DFT results

Crystal	Case	Functional	Result
the gas-phase ligand exchange TaF5 + In(CH3)3 → Ta(CH3)F4 + In(CH3)2F	-	ωB97X-D3(BJ)	distance between the Ta and F atoms of the reacting bond in the first reactant 1.85 Å; Mayer bond order in reactant 1 of the Ta–F bond involved in the reaction 1.07; Hirshfeld charge of Ta in the first reactant 1.04 e; length of the reacting In–C bond in the second reactant 2.15 Å; Mayer bond order (MBO) of the reactive In–C bond in the second reactant 1.03; Hirshfeld partial charge on the In atom of the second reactant 0.60 e
prereaction complex for the ligand exchange TaH3F2(g) + AlH3(g) → TaH4F(g) + AlH2F(g)	spin multiplicity 1	ωB97X-D3(BJ)	scissile Ta–F bond distance 1.86 Å; Mayer bond order of the Ta–F bond broken in the reaction 1.07; scissile Al–H bond distance 1.70 Å; Mayer bond order of the Al–H bond broken in the reaction 0.44; Ta–H distance (bond formed in the reaction) 1.92 Å; MBO(Ta–H) for the bond formed during the reaction 0.50